Relaxed structures from a DFT study of a Ga vacancy near the interface of Si3N4 on the polar faces of Al0.25Ga0.75N

They can include metastable forms and reference structures, such as a clean host or a free molecule. Learned potentials proposed many of the starting structures, and made any amorphous part.

A periodic cell (Al20Ga54H21N146Si50, charge +3), relaxed in r2SCAN:
291
Lattice="11.4786 0 0 -0.4415 11.4701 0 -0.3003 -0.2072 23.7841" pbc="T T T"
H 7.253 10.349 0.009
N 10.184 1.206 0.469
N 0.013 6.638 0.511
N 9.165 4.406 0.662
N 6.096 5.04 0.722
N 6.997 1.982 0.794
N 3.826 2.718 0.816
N 0.709 3.521 0.802
N 2.122 8.936 0.795
N 10.55 9.69 0.803
N 4.303 11.084 0.771
N 8.285 7.38 0.9
N 5.24 8.077 0.855
N 1.621 0.427 0.952
N 7.457 10.438 0.996
Ga 8.758 2.499 1.216
Al 0.373 1.681 1.335
Ga 5.71 3.212 1.298
Ga 2.494 4.029 1.337
N 3.074 5.829 1.254
Ga 1.693 7.137 1.296
Ga 10.112 7.872 1.302
Al 9.237 10.981 1.291
Ga 6.529 0.28 1.407
Ga 3.353 0.865 1.361
Ga 10.925 4.886 1.373
Ga 7.846 5.579 1.416
Al 4.845 6.31 1.357
Al 0.815 10.198 1.395
Ga 6.988 8.654 1.52
Ga 3.896 9.343 1.475
N 0.348 1.761 3.249
N 8.787 2.523 3.243
Al 3.039 5.851 3.217
N 9.217 10.945 3.219
N 5.658 3.334 3.34
N 2.545 4.04 3.345
N 10.96 4.859 3.282
N 7.819 5.55 3.349
N 4.857 6.35 3.318
N 1.7 7.145 3.342
N 10.089 7.85 3.272
N 0.852 10.081 3.313
N 6.515 0.214 3.367
N 3.48 0.956 3.386
N 6.934 8.626 3.435
N 3.883 9.323 3.41
Ga 3.885 2.769 3.595
Ga 1.65 0.453 3.88
Ga 10.094 1.246 3.933
Ga 7.008 2.013 3.888
Ga 9.206 4.293 3.933
Al 6.088 5.076 3.934
Ga 8.322 7.354 3.946
Ga 10.528 9.654 3.909
Ga 0.774 3.521 3.983
Ga -0.057 6.61 3.972
Al 5.211 8.086 3.984
Al 2.122 8.862 3.986
Ga 7.455 10.443 3.953
Ga 4.347 11.139 4.011
N 6.102 5.051 5.832
N 1.681 0.464 5.867
N 10.109 1.22 5.884
N 6.975 1.957 5.877
N 0.691 3.547 5.868
N 9.239 4.309 5.888
N -0.059 6.568 5.926
N 8.318 7.38 5.89
N 5.176 8.107 5.874
N 2.154 8.836 5.895
N 10.515 9.655 5.865
N 7.407 10.471 5.909
N 4.362 11.108 5.973
N 2.812 5.629 6.087
N 2.787 4.483 6.247
Ga 8.824 2.498 6.518
Al 10.992 4.795 6.533
Ga 7.947 5.593 6.511
Ga 10.083 7.89 6.543
Ga 6.996 8.677 6.519
Al 3.884 9.317 6.546
Al 6.545 0.212 6.553
Ga 0.409 1.804 6.574
Ga 5.012 6.383 6.643
Al 1.565 7.196 6.575
Ga 0.772 10.134 6.566
Ga 9.205 10.93 6.555
Ga 3.351 0.626 6.694
Ga 6.001 3.355 6.66
N 6.532 0.217 8.438
N 8.748 2.504 8.445
N 10.98 4.796 8.417
N 7.811 5.554 8.428
N 1.717 7.105 8.403
N 6.934 8.629 8.446
N 3.917 9.332 8.417
N 3.425 0.996 8.526
N 0.415 1.705 8.525
N 5.633 3.289 8.489
N 4.83 6.327 8.508
N 10.098 7.914 8.472
N 0.844 10.196 8.519
N 9.208 10.917 8.493
N 2.62 4.012 8.573
Ga 8.31 7.366 9.043
Ga 10.093 1.239 9.128
Ga 7.001 1.972 9.143
Al 3.868 2.784 9.123
Ga 0.87 3.532 9.129
Ga 9.205 4.311 9.053
Al 6.112 5.045 9.121
Ga 2.99 5.778 9.129
Ga -0.063 6.591 9.064
Al 5.219 8.115 9.085
Ga 7.436 10.409 9.114
Ga 4.334 11.121 9.124
Al 1.681 0.462 9.21
Ga 2.149 8.866 9.161
Ga 10.548 9.696 9.223
N 8.338 7.38 10.935
N 5.208 8.092 10.944
N 3.919 2.745 11.014
N 9.188 4.314 10.96
N 6.124 4.994 10.976
N -0.021 6.642 10.965
N 4.262 11.047 11.03
N 1.68 0.452 11.102
N 10.064 1.296 11.058
N 7.041 1.98 11.078
N 0.811 3.491 11.148
N 2.967 5.854 11.062
N 2.178 8.81 11.099
N 7.429 10.412 11.057
N 10.554 9.756 11.218
Ga 6.467 0.166 11.626
Al 8.792 2.582 11.604
Ga 10.969 4.859 11.555
Ga 7.862 5.62 11.619
Ga 4.775 6.274 11.598
Ga 10.097 7.9 11.629
Ga 6.985 8.599 11.597
Ga 3.464 0.968 11.749
Al 0.346 1.711 11.679
Ga 5.665 3.217 11.681
Al 1.666 7.071 11.705
Al 3.925 9.267 11.657
Ga 2.602 4.052 11.795
Ga 9.13 11.031 11.795
Ga 0.939 10.117 11.907
H 0.212 1.469 13.247
H 3.654 1.098 13.313
N 6.096 0.015 13.444
N 8.943 2.945 13.401
N 10.791 5.2 13.469
N 8.074 5.77 13.518
N 5.014 6.108 13.476
N 9.992 7.819 13.51
N 6.98 8.282 13.468
N 1.392 7.15 13.564
N 4.059 8.693 13.578
N 5.586 3.136 13.747
N 2.962 4.269 13.664
N 9.03 -0.011 13.809
N 1.575 9.829 13.821
H -0.018 4.533 13.892
H 6.558 3.392 13.965
Si 9.148 4.565 13.96
Si 8.397 7.416 14.028
H 4.258 9.623 13.986
Si -0.214 6.839 14.134
Si 5.491 7.616 14.068
Si 4.559 4.653 14.233
H 0.446 2.643 14.308
Si 2.38 8.338 14.337
H 9.331 10.967 14.368
Si 5.629 1.345 14.489
Si 6.966 11.175 14.502
Si 8.849 1.721 14.584
N 0.554 3.388 15.007
Si 2.177 3.892 15.128
Si 0.897 10.606 15.116
N 7.277 1.377 15.17
N 1.529 0.807 15.383
N 10.67 10.646 15.535
N 9.203 4.314 15.623
N 3.378 2.736 15.718
N 8.467 7.854 15.727
N 4.666 0.463 15.784
N 10.102 1.834 15.781
N 5.69 7.648 15.773
N 6.589 10.168 15.799
N -0.381 6.788 15.88
Si 10.623 3.455 16.04
N 4.717 4.833 15.961
N 2.806 8.043 16.021
Si -0.095 0.805 16.144
Si 3.027 1.175 16.151
H 9.042 5.105 16.233
N 1.954 5.248 16.253
Si 7.038 8.582 16.308
Si 9.808 7.581 16.759
Si 4.371 7.925 16.763
N 1.284 10.021 16.754
Si 5.269 10.855 16.788
H 6.437 2.07 16.943
Si 4.545 3.341 16.854
Si 0.505 5.746 17.011
Si 3.445 5.389 17.062
Si -0.367 10.191 17.154
N 4.245 9.571 17.401
N 11.081 4.205 17.481
Si 2.508 9.166 17.457
N 5.705 2.364 17.597
H 6.803 6.039 17.695
N 2.601 1.343 17.801
N 10.304 8.909 17.803
N -0.143 0.308 17.868
N 9.398 6.428 17.948
N 6.861 0.11 18.039
N 4.052 6.697 17.964
N 7.085 8.757 18.019
N 3.498 4.001 18.071
H 2.026 0.611 18.192
H 8.767 2.132 18.459
N 0.607 6.737 18.453
Si 7.925 5.986 18.645
Si 7.376 10.348 18.741
Si 2.66 2.73 18.792
Si 10.064 3.879 18.912
Si 5.933 1.261 19.009
N 9.636 2.198 18.987
N 8.353 4.42 19.192
Si 10.563 6.507 19.227
N 2.107 8.846 19.197
Si 10.354 0.675 19.267
N 8.977 10.66 19.373
Si 10.113 9.29 19.502
Si 6.496 8.115 19.572
Si 4.267 6.277 19.677
N 4.981 -0.065 19.821
N 1.278 3.022 19.82
Si 1.606 7.265 19.791
N 10.923 4.975 19.949
N 3.769 2.312 20.017
N 5.423 4.904 20.042
N 2.562 5.855 20.143
N 7.491 6.852 20.106
N 4.889 7.918 20.137
N 6.383 2.468 20.24
N 9.899 7.764 20.18
N 6.634 9.744 20.18
Si 7.103 4.033 20.272
N 2.137 0.307 20.37
Si 1.71 10.054 20.437
Si 1.127 4.654 20.455
N -0.031 9.877 20.472
Si 3.767 0.739 20.642
Si 4.883 3.366 20.602
Si 4.781 9.724 20.652
Si 1.12 1.587 20.892
N 10.981 0.93 20.997
H -0.392 10.691 20.984
Si 8.683 7.371 21.314
N 0.706 7.371 21.424
H 0.168 8.24 21.379
N 3.134 9.865 21.541
Si 7.26 10.079 21.769
N 8.359 0.274 22.008
N 7.341 4.317 22.019
N 0.783 4.831 22.19
N 9.533 6.022 22.212
N 8.2 8.733 22.198
H 7.543 0.836 22.274
N 4.066 0.935 22.334
Si 9.795 1.25 22.333
N 4.498 3.656 22.273
N 5.532 10.133 22.275
N 1.652 2.288 22.394
N 10.088 3.032 22.36
H 5.454 6.17 22.387
Si -0.184 6.239 22.455
Si 8.947 4.405 22.661
Si 5.771 4.768 22.73
Si 4.049 10.817 22.787
Si 3.41 2.409 22.852
Si 0.336 3.342 22.85
H 4.992 7.992 23.622
H 1.901 8.742 23.555
H 10.193 9.459 23.562
H 7.93 7.353 23.671

A periodic cell (Al20Ga54H21N146Si50, charge +3), relaxed in HSE06:
291
Lattice="11.4786 0 0 -0.4415 11.4701 0 -0.3003 -0.2072 23.7841" pbc="T T T"
H 7.256 10.388 0.019
N 10.185 1.219 0.473
N 0.013 6.653 0.507
N 9.165 4.419 0.666
N 6.083 5.04 0.746
N 6.971 2.016 0.849
N 3.825 2.737 0.821
N 0.724 3.536 0.818
N 2.119 8.953 0.822
N 10.557 9.712 0.823
N 4.295 11.112 0.785
N 8.285 7.396 0.906
N 5.231 8.091 0.878
N 1.645 0.456 1
N 7.455 10.457 1.006
Ga 8.739 2.515 1.231
N 3.069 5.835 1.276
Ga 1.699 7.146 1.296
Ga 10.112 7.891 1.304
Al 9.237 10.998 1.305
Ga 6.522 0.302 1.427
Al 0.378 1.696 1.357
Ga 5.663 3.221 1.406
Ga 2.514 4.008 1.423
Ga 10.931 4.891 1.375
Ga 7.838 5.589 1.417
Al 4.838 6.319 1.377
Al 0.823 10.232 1.424
Ga 3.37 0.931 1.462
Ga 6.984 8.67 1.522
Ga 3.894 9.374 1.494
Al 3.031 5.865 3.22
N 9.211 10.956 3.231
N 0.338 1.782 3.266
N 8.778 2.537 3.256
N 10.949 4.879 3.285
N 4.85 6.37 3.345
N 10.084 7.871 3.279
N 0.85 10.111 3.338
N 6.507 0.228 3.384
N 5.62 3.352 3.401
N 2.538 4.078 3.403
N 7.818 5.566 3.352
N 1.699 7.168 3.366
N 6.93 8.64 3.441
N 3.88 9.359 3.431
N 3.487 1.041 3.455
Ga 1.665 0.493 3.9
Ga 10.088 1.262 3.935
Ga 6.987 2.036 3.901
Ga 9.202 4.303 3.933
Al 6.089 5.083 3.945
Ga 8.314 7.364 3.94
Ga 10.528 9.674 3.911
Ga 3.85 2.862 4.046
Ga 0.77 3.547 4.019
Ga -0.063 6.624 3.953
Al 5.202 8.111 3.982
Al 2.122 8.892 3.98
Ga 7.443 10.461 3.95
Ga 4.329 11.192 4.045
N 6.129 5.047 5.847
N 1.692 0.494 5.896
N 10.076 1.204 5.89
N 6.978 1.961 5.895
N 0.653 3.527 5.883
N 9.228 4.312 5.895
N -0.084 6.573 5.921
N 8.3 7.378 5.894
N 5.158 8.13 5.881
N 2.146 8.878 5.897
N 10.523 9.659 5.877
N 7.4 10.467 5.913
N 4.343 11.162 6.007
N 3.822 2.911 6.152
Al 6.539 0.22 6.541
Ga 0.374 1.8 6.513
Ga 8.786 2.497 6.496
Al 10.994 4.77 6.491
Ga 7.933 5.57 6.491
Ga 10.045 7.904 6.526
Ga 6.991 8.689 6.505
Al 3.876 9.386 6.538
Ga 9.194 10.925 6.538
Ga 3.41 0.95 6.629
Ga 5.794 3.278 6.584
Ga 5.114 6.405 6.622
Al 1.416 7.355 6.587
Ga 0.783 10.221 6.553
N 3.268 4.002 6.802
N 3.075 3.949 8.054
N 6.548 0.196 8.444
N 8.789 2.484 8.447
N 10.989 4.783 8.411
N 7.83 5.552 8.425
N 1.73 7.061 8.354
N 6.947 8.613 8.443
N 3.926 9.298 8.415
N 0.431 1.667 8.517
N 5.717 3.256 8.51
N 4.869 6.312 8.482
N 10.113 7.892 8.466
N 0.847 10.165 8.521
N 9.214 10.882 8.491
N 3.436 0.933 8.561
Ga 9.168 4.296 9.041
Ga 3.058 5.822 9.016
Ga 8.317 7.353 9.035
Ga 10.075 1.181 9.119
Ga 7.044 1.952 9.125
Al 4.037 2.612 9.115
Al 6.151 5 9.105
Ga -0.065 6.577 9.057
Al 5.241 8.108 9.071
Ga 2.169 8.865 9.146
Ga 7.437 10.391 9.109
Ga 4.342 11.085 9.099
Al 1.72 0.419 9.202
Ga 0.55 3.411 9.204
Ga 10.558 9.674 9.217
N 2.967 5.783 10.944
N 8.348 7.361 10.929
N 5.213 8.062 10.93
N 3.915 2.742 10.971
N 9.203 4.294 10.952
N 6.14 4.976 10.966
N -0.013 6.62 10.952
N 4.275 11.018 11.022
N 1.686 0.415 11.099
N 10.075 1.27 11.054
N 7.053 1.957 11.076
N 0.821 3.472 11.104
N 2.189 8.772 11.081
N 7.436 10.389 11.059
N 10.561 9.734 11.217
Ga 6.475 0.145 11.625
Al 8.799 2.558 11.602
Ga 10.958 4.862 11.568
Ga 7.871 5.606 11.617
Ga 4.785 6.246 11.564
Ga 10.098 7.886 11.627
Ga 6.991 8.575 11.592
Al 3.934 9.243 11.644
Ga 3.472 0.929 11.723
Al 0.357 1.656 11.672
Ga 5.685 3.201 11.665
Al 1.678 7.036 11.676
Ga 2.623 4.023 11.776
Ga 9.13 11.005 11.8
Ga 0.943 10.078 11.907
H 0.247 1.501 13.242
H 3.654 1.117 13.282
N 6.102 0.021 13.445
N 8.955 2.932 13.393
N 4.989 6.091 13.447
N 10.803 5.178 13.468
N 8.081 5.748 13.513
N 1.399 7.13 13.536
N 9.992 7.789 13.503
N 6.979 8.248 13.458
N 2.947 4.257 13.637
N 4.059 8.675 13.563
N 5.578 3.124 13.731
N 9.034 -0.015 13.813
N 1.568 9.806 13.814
H -0.017 4.51 13.907
H 6.546 3.388 13.953
Si 9.155 4.547 13.958
Si 8.396 7.394 14.03
H 4.262 9.601 13.972
Si -0.208 6.823 14.129
Si 5.486 7.595 14.056
Si 4.546 4.636 14.22
H 0.456 2.629 14.327
Si 2.383 8.323 14.326
H 9.331 10.968 14.379
Si 5.636 1.345 14.493
Si 6.967 11.181 14.507
Si 8.859 1.716 14.586
N 0.557 3.385 15.011
Si 2.176 3.896 15.126
Si 0.901 10.592 15.115
N 7.284 1.379 15.166
N 1.536 0.794 15.373
N 10.678 10.643 15.53
N 9.209 4.298 15.617
N 3.379 2.738 15.695
N 8.463 7.845 15.723
N 4.669 0.472 15.776
N 10.118 1.828 15.772
N 5.688 7.641 15.758
N 6.589 10.167 15.794
N 4.698 4.832 15.942
N -0.384 6.779 15.87
Si 10.628 3.447 16.046
N 2.808 8.035 16.007
Si -0.084 0.796 16.144
Si 3.029 1.179 16.143
H 9.036 5.082 16.232
N 1.947 5.251 16.241
Si 7.033 8.579 16.304
N 1.284 10.009 16.744
Si 4.533 3.342 16.847
Si 9.807 7.574 16.757
Si 4.372 7.924 16.752
Si 5.271 10.858 16.788
H 6.426 2.066 16.946
Si 0.495 5.742 17.012
Si 3.436 5.394 17.054
Si -0.366 10.186 17.152
N 4.239 9.57 17.376
N 11.079 4.209 17.48
Si 2.509 9.158 17.452
N 5.687 2.361 17.588
H 6.811 6.043 17.698
N 2.587 1.36 17.783
N 10.299 8.905 17.793
N -0.139 0.302 17.862
N 9.403 6.421 17.945
N 6.838 0.115 18.037
N 4.049 6.699 17.954
N 7.073 8.764 18.014
N 3.49 4.006 18.057
H 2.026 0.623 18.184
N 0.606 6.743 18.441
H 8.747 2.145 18.525
Si 7.93 5.99 18.653
Si 7.363 10.357 18.739
Si 2.667 2.732 18.793
Si 10.067 3.888 18.917
Si 5.9 1.274 19.014
N 9.654 2.207 18.977
N 8.359 4.427 19.205
Si 10.568 6.513 19.229
N 2.109 8.847 19.188
Si 10.361 0.678 19.271
N 8.973 10.668 19.354
Si 10.104 9.295 19.49
Si 6.492 8.121 19.573
Si 4.269 6.28 19.673
N 4.976 -0.071 19.819
N 1.299 3.032 19.829
Si 1.605 7.267 19.782
N 10.936 4.982 19.945
N 3.806 2.295 19.98
N 5.421 4.906 20.037
N 2.562 5.861 20.133
N 7.49 6.858 20.103
N 4.885 7.924 20.128
N 6.39 2.479 20.232
N 9.892 7.772 20.173
N 6.632 9.749 20.18
Si 7.1 4.048 20.283
N 2.134 0.318 20.36
N -0.031 9.886 20.446
Si 1.712 10.063 20.426
Si 1.135 4.663 20.463
Si 3.766 0.732 20.649
Si 4.888 3.367 20.605
Si 4.776 9.735 20.659
Si 1.123 1.598 20.9
N 10.985 0.935 20.999
H -0.39 10.698 20.96
Si 8.68 7.375 21.313
H 0.153 8.232 21.344
N 0.694 7.368 21.397
N 3.131 9.887 21.534
Si 7.258 10.082 21.772
N 8.368 0.272 22.016
N 7.339 4.318 22.028
H 7.549 0.845 22.237
N 0.783 4.838 22.191
N 9.531 6.026 22.206
N 8.19 8.732 22.194
N 4.063 0.946 22.331
N 4.491 3.653 22.266
N 5.524 10.143 22.273
Si 9.802 1.256 22.354
N 1.655 2.296 22.397
N 10.096 3.038 22.373
H 5.447 6.148 22.398
Si -0.189 6.241 22.45
Si 8.948 4.407 22.67
Si 5.763 4.749 22.757
Si 4.044 10.837 22.801
Si 3.41 2.413 22.872
Si 0.348 3.35 22.869
H 4.975 7.995 23.646
H 1.894 8.777 23.585
H 10.215 9.492 23.583
H 7.932 7.37 23.679

A periodic cell (Al20Ga54H21N146Si50, charge +3), relaxed in HSE06:
291
Lattice="11.4786 0 0 -0.4415 11.4701 0 -0.3003 -0.2072 23.7841" pbc="T T T"
H 7.27 10.352 0.011
N 10.184 1.207 0.464
N 0.01 6.64 0.502
N 9.163 4.407 0.657
N 6.096 5.043 0.714
N 6.999 1.982 0.812
N 3.825 2.72 0.814
N 0.708 3.522 0.795
N 2.12 8.94 0.802
N 10.55 9.692 0.812
N 4.305 11.08 0.764
N 8.287 7.384 0.901
N 5.241 8.079 0.861
N 1.62 0.425 0.958
N 7.459 10.438 0.999
Ga 8.76 2.5 1.217
N 3.074 5.835 1.246
Al 0.373 1.679 1.332
Ga 5.713 3.217 1.291
Ga 2.489 4.032 1.326
Ga 1.689 7.141 1.29
Ga 10.112 7.874 1.305
Al 9.238 10.983 1.298
Ga 6.53 0.278 1.408
Ga 3.354 0.86 1.352
Ga 10.924 4.887 1.364
Ga 7.845 5.582 1.411
Al 4.847 6.31 1.354
Al 0.813 10.201 1.406
Ga 6.989 8.654 1.522
Ga 3.895 9.343 1.478
N 0.346 1.758 3.244
N 8.788 2.524 3.244
Al 3.037 5.852 3.196
N 9.215 10.945 3.224
N 5.656 3.337 3.337
N 2.541 4.043 3.334
N 10.956 4.862 3.273
N 7.818 5.552 3.346
N 4.853 6.349 3.318
N 1.699 7.144 3.339
N 10.088 7.85 3.275
N 0.851 10.082 3.321
N 6.513 0.215 3.369
N 3.482 0.956 3.38
N 6.934 8.627 3.438
N 3.884 9.325 3.414
Ga 3.883 2.771 3.554
Ga 1.653 0.456 3.877
Ga 10.095 1.246 3.934
Ga 7.007 2.015 3.884
Ga 9.207 4.294 3.932
Al 6.088 5.077 3.932
Ga 8.32 7.353 3.947
Ga 10.526 9.653 3.911
Ga 0.764 3.52 3.979
Ga -0.058 6.609 3.97
Al 5.21 8.086 3.983
Al 2.123 8.861 3.986
Ga 7.452 10.445 3.955
Ga 4.346 11.142 4.015
N 6.107 5.05 5.834
N 1.684 0.467 5.866
N 10.106 1.213 5.883
N 6.973 1.961 5.877
N 0.676 3.539 5.856
N 9.235 4.308 5.886
N -0.065 6.57 5.925
N 8.313 7.382 5.892
N 5.181 8.11 5.875
N 2.151 8.845 5.897
N 10.511 9.653 5.868
N 7.406 10.475 5.911
N 4.36 11.11 5.978
N 2.766 5.63 6.075
N 2.793 4.508 6.19
Ga 8.829 2.494 6.516
Al 10.996 4.784 6.53
Ga 7.96 5.593 6.512
Ga 10.077 7.89 6.545
Ga 7 8.688 6.521
Al 3.887 9.318 6.549
Al 6.545 0.215 6.557
Ga 0.405 1.809 6.569
Al 1.532 7.232 6.59
Ga 0.764 10.147 6.564
Ga 9.203 10.932 6.557
Ga 3.345 0.614 6.707
Ga 6.023 3.36 6.675
Ga 5.084 6.406 6.669
N 6.533 0.216 8.443
N 8.749 2.501 8.444
N 10.982 4.792 8.417
N 7.812 5.551 8.428
N 1.719 7.103 8.405
N 6.935 8.628 8.448
N 3.919 9.329 8.42
N 3.429 0.991 8.534
N 0.416 1.701 8.523
N 5.639 3.287 8.496
N 4.837 6.326 8.515
N 10.098 7.912 8.474
N 0.844 10.194 8.518
N 9.208 10.914 8.496
N 2.63 4.004 8.583
Ga 8.309 7.364 9.047
Ga 10.097 1.238 9.127
Ga 7.004 1.971 9.149
Al 3.867 2.785 9.137
Ga 0.883 3.527 9.127
Ga 9.209 4.306 9.053
Al 6.117 5.04 9.133
Ga 2.991 5.765 9.133
Ga -0.064 6.585 9.065
Al 5.221 8.117 9.094
Ga 7.437 10.409 9.119
Ga 4.336 11.12 9.129
Al 1.682 0.461 9.212
Ga 2.15 8.866 9.162
Ga 10.549 9.695 9.225
N 8.338 7.377 10.938
N 3.926 2.739 11.027
N 9.191 4.312 10.961
N 6.127 4.99 10.985
N -0.021 6.638 10.966
N 5.211 8.088 10.95
N 4.268 11.04 11.034
N 1.683 0.448 11.104
N 10.066 1.292 11.056
N 7.044 1.976 11.082
N 0.813 3.489 11.148
N 2.969 5.855 11.066
N 2.178 8.809 11.098
N 7.431 10.409 11.062
N 10.554 9.753 11.22
Ga 6.471 0.162 11.633
Al 8.796 2.579 11.604
Ga 10.973 4.853 11.556
Ga 7.866 5.616 11.621
Ga 4.775 6.27 11.605
Ga 10.098 7.896 11.631
Ga 6.987 8.595 11.603
Ga 3.468 0.961 11.749
Al 0.348 1.711 11.674
Ga 5.67 3.212 11.689
Al 1.666 7.069 11.707
Al 3.924 9.261 11.658
Ga 2.604 4.048 11.794
Ga 9.132 11.031 11.795
Ga 0.939 10.115 11.907
H 0.218 1.464 13.243
H 3.66 1.088 13.32
N 8.947 2.943 13.4
N 6.101 0.025 13.451
N 10.796 5.194 13.471
N 8.08 5.763 13.518
N 5.018 6.096 13.481
N 9.988 7.809 13.511
N 6.978 8.27 13.472
N 1.387 7.153 13.565
N 4.056 8.682 13.579
N 2.96 4.269 13.668
N 9.03 -0.004 13.816
N 5.585 3.13 13.759
N 1.575 9.828 13.822
H -0.017 4.53 13.897
H 6.553 3.389 13.98
Si 9.156 4.561 13.957
Si 8.396 7.405 14.031
H 4.26 9.609 13.985
Si -0.218 6.834 14.134
Si 5.489 7.606 14.07
Si 4.553 4.644 14.241
H 0.455 2.639 14.321
Si 2.378 8.338 14.337
H 9.329 10.978 14.374
Si 5.632 1.35 14.496
Si 6.967 11.186 14.51
Si 8.854 1.724 14.587
N 0.559 3.386 15.015
Si 2.18 3.898 15.135
Si 0.902 10.605 15.119
N 7.28 1.38 15.177
N 1.535 0.805 15.389
N 10.678 10.65 15.535
N 9.208 4.307 15.618
N 3.379 2.741 15.721
N 8.464 7.85 15.728
N 4.67 0.472 15.787
N 10.111 1.834 15.78
N 5.689 7.647 15.774
N 6.589 10.17 15.8
N -0.386 6.783 15.879
Si 10.627 3.454 16.039
N 4.708 4.833 15.968
N 2.807 8.043 16.022
Si -0.087 0.805 16.144
Si 3.032 1.179 16.154
H 9.043 5.095 16.23
N 1.949 5.247 16.262
Si 7.035 8.582 16.303
Si 9.807 7.578 16.758
Si 4.372 7.927 16.762
N 1.285 10.02 16.753
Si 5.27 10.858 16.788
H 6.422 2.058 16.942
Si 4.538 3.342 16.86
Si 0.493 5.744 17.013
Si 3.439 5.39 17.066
Si -0.366 10.192 17.152
N 4.242 9.573 17.394
N 11.074 4.211 17.481
Si 2.509 9.163 17.452
N 5.694 2.357 17.597
H 6.802 6.047 17.699
N 2.599 1.351 17.801
N 10.303 8.908 17.797
N -0.141 0.306 17.867
N 9.4 6.426 17.949
N 6.851 0.111 18.04
N 4.048 6.7 17.964
N 7.082 8.76 18.016
N 3.5 4.005 18.08
H 2.022 0.62 18.189
N 0.602 6.738 18.45
H 8.768 2.138 18.474
Si 7.927 5.99 18.647
Si 7.371 10.351 18.735
Si 2.663 2.73 18.798
Si 10.063 3.886 18.91
Si 5.921 1.265 19.009
N 9.644 2.204 18.984
N 8.353 4.424 19.195
Si 10.563 6.512 19.228
N 2.108 8.844 19.191
Si 10.358 0.677 19.265
N 8.975 10.664 19.363
Si 10.109 9.293 19.491
Si 6.494 8.116 19.567
Si 4.264 6.281 19.674
N 4.983 -0.064 19.822
N 1.282 3.028 19.822
Si 1.602 7.264 19.782
N 10.925 4.98 19.948
N 3.771 2.305 20.021
N 5.42 4.908 20.054
N 2.559 5.859 20.139
N 7.489 6.853 20.104
N 4.889 7.922 20.131
N 6.38 2.477 20.232
N 9.893 7.771 20.178
N 6.634 9.745 20.175
Si 7.097 4.045 20.27
N 2.134 0.309 20.364
Si 1.71 10.055 20.424
Si 1.128 4.661 20.452
N -0.03 9.879 20.456
Si 3.764 0.729 20.645
Si 4.883 3.364 20.603
Si 4.782 9.729 20.645
Si 1.123 1.592 20.888
N 10.984 0.931 20.996
H -0.388 10.693 20.968
Si 8.678 7.372 21.309
N 0.695 7.366 21.405
H 0.153 8.23 21.351
N 3.137 9.878 21.526
Si 7.261 10.075 21.763
N 8.366 0.265 22.011
N 7.339 4.32 22.015
N 0.779 4.831 22.186
N 9.527 6.022 22.206
N 8.19 8.726 22.197
H 7.549 0.832 22.253
N 4.06 0.932 22.337
Si 9.799 1.246 22.335
N 4.498 3.651 22.273
N 5.532 10.133 22.266
N 1.652 2.291 22.391
N 10.085 3.029 22.361
Si -0.193 6.236 22.442
H 5.441 6.17 22.385
Si 8.945 4.404 22.658
Si 5.767 4.769 22.72
Si 3.409 2.408 22.847
Si 0.331 3.341 22.844
Si 4.052 10.817 22.78
H 4.993 7.99 23.63
H 1.894 8.758 23.564
H 10.197 9.466 23.573
H 7.936 7.362 23.674
